DFT results

Within r2SCAN+rVV10, an isolated Ir adatom on Ni(111) under 1.5% biaxial tensile strain (remark: this method missed its lab check on metal adatoms) is found to have an energy of adsorption from the free atom (negative for stable adsorption) of -5.295 eV.

Within r2SCAN on r2SCAN+rVV10 geometries, a vacuum-separated Hf₀.₅Zr₀.₅O₂ (101) slab containing 8 cation planes and constructed from the non-centrosymmetric orthorhombic structure (space group Pca2_1) (polar axis ∥ c, Hf–Zr alternating planes, -3% biaxial strain, 1(OH⁻ on +P face + H⁺ on −P face) per 35 Å²) (remark: not checked against measurements; the bare film is only metastable) is found to have a total-energy change per pair of compensating surface charges, relative to the bare film, with H₂O consumed (negative if favored) of -3.694 eV.

An O atom (bonded to 2 In and 2 Zn; 3.29 Å from the defect) at an O vacancy (charge 0; the missing O was bonded to 3 Zn; nearest metals Zn at 1.5 Å, Zn at 1.7 Å, Zn at 1.7 Å, Zn at 2.9 Å and Zn at 3.2 Å) in non-crystalline In-Zn oxide of metal composition In:Zn = 1:2 was studied in LAK on r2SCAN geometries (remark: such values missed their lab check; a learned potential made the glass), where its ¹⁷O quadrupole coupling constant (C_Q) equals -2.05 MHz.

one adsorbed iron atom on the (110) surface of Fe was studied in transition-state theory on RPBE (remark: the same calculation in r2SCAN+rVV10 missed its lab check on barriers), where its single-path hopping rate in the most favorable direction at 25 °C equals 1.9e+08 s⁻¹, its single-path hopping rate in the most favorable direction at 100 °C equals 1.2e+09 s⁻¹, its single-path hopping rate in the most favorable direction at 250 °C equals 9.7e+09 s⁻¹ and its single-path hopping rate in the most favorable direction at 400 °C equals 3.1e+10 s⁻¹.